Computed values

* gaseous MoCl(OEt), name: chloro(ethoxo)molybdenum: ωB97M-V//ωB97X-D3(BJ) electronic energy of the S = 1 state relative to the S = 2 state 0.42 eV
* gaseous Ru(OMe)2, name: dimethoxoruthenium: PBE0-D3(BJ)//ωB97X-D3(BJ) electronic energy of the S = 1 state relative to the S = 2 state 0.47 eV
* gaseous CoBr2⁺, quintet, cation of: cobalt dibromide: r2SCAN-D4//ωB97X-D3(BJ) (remark: the triplet is spin-contaminated, so the true gap may differ much; a ground state's spin is unsure) electronic energy of the S = 1 state relative to the S = 2 state 0.84 eV
* gaseous CoOI2⁻, quintet, anion of: diiodooxocobalt: r2SCAN-D4//ωB97X-D3(BJ) (remark: the triplet is spin-contaminated, so the true gap may differ much) electronic energy of the S = 1 state relative to the S = 2 state 0.87 eV
* gaseous MoF2Cl⁻, quintet, anion of: chlorodifluoromolybdenum: r2SCAN-D4//ωB97X-D3(BJ) electronic energy of the S = 1 state relative to the S = 2 state 0.46 eV
* gaseous MoCl2(NH2)⁻, quintet, anion of: amidodichloromolybdenum: B2GP-PLYP-D3(BJ)//ωB97X-D3(BJ) electronic energy of the S = 1 state relative to the S = 2 state 0.34 eV
* gaseous Mo(CO)(N2), name: carbonyl(dinitrogen)molybdenum: ωB97M-V//ωB97X-D3(BJ) (remark: a ground state's spin is unsure) electronic energy of the S = 1 state relative to the S = 2 state 0.19 eV